First-principles data

Within PBEsol on HSE06 geometries, the model's 10 Ga atoms bonded to three N and one O in the Al0.25Ga0.75N in a stack of Al2O3 on Al0.25Ga0.75N(0001) (remark: atoms' shifts narrowly missed their lab check; one small model of the interface; the glass has partly ordered) is found to have a mean Ga 2p chemical shift (initial state) from the average binding energy in the bulk-like Al₀.₂₅Ga₀.₇₅N region of -0.01 eV, a lowest initial-state Ga 2p BE shift with respect to the average line position in the Al₀.₂₅Ga₀.₇₅N interior of -0.25 eV and a maximum initial-state Ga 2p binding energy shift relative to the average line inside the Al₀.₂₅Ga₀.₇₅N of 0.23 eV.
Within PBEsol on HSE06 geometries, the model's 12 Ga atoms bonded to five O in the amorphous InGaZnO4 in a stack of bilayer model 2 of a-SiO₂ on top of a-InGaZnO₄ (remark: atoms' shifts narrowly missed their lab check; one small model of the interface) is found to have an avg. initial-state Ga 2p CLS vs. mean BE in the a-InGaZnO₄ interior of 0.03 eV, a lowest initial-state shift ΔEB of the Ga 2p level relative to its mean in the interior of the amorphous InGaZnO₄ of -0.20 eV and a max. initial-state Ga 2p BE shift (vs. mean BE inside the a-InGaZnO₄) of 0.35 eV.
The model's 5 Ga atoms bonded to five O in the amorphous In3GaZn2O8 in a stack of amorphous HfO₂/amorphous In₃GaZn₂O₈ heterostructure was studied in PBEsol on HSE06 geometries (remark: atoms' shifts narrowly missed their lab check; one small model of the interface), where its avg. initial-state Ga 2p CLS vs. mean BE in the a-In₃GaZn₂O₈ interior equals 0.01 eV, its lowest initial-state shift ΔEB of the Ga 2p level relative to its mean in the interior of the amorphous In₃GaZn₂O₈ equals -0.12 eV and its max. initial-state Ga 2p BE shift (vs. mean BE inside the a-In₃GaZn₂O₈) equals 0.15 eV.
Within PBEsol on HSE06 geometries, the model's 9 Ga atoms bonded to three N and one O in the Al0.25Ga0.75N in a stack of SiO₂/Al₀.₂₅Ga₀.₇₅N structure with polar interfaces (remark: atoms' shifts narrowly missed their lab check; one small model of the interface) is found to have a mean Ga 2p chemical shift (initial state) from the average binding energy in the bulk-like Al₀.₂₅Ga₀.₇₅N region of -0.08 eV, a lowest initial-state Ga 2p BE shift with respect to the average line position in the Al₀.₂₅Ga₀.₇₅N interior of -0.60 eV and a maximum initial-state Ga 2p binding energy shift relative to the average line inside the Al₀.₂₅Ga₀.₇₅N of 0.66 eV.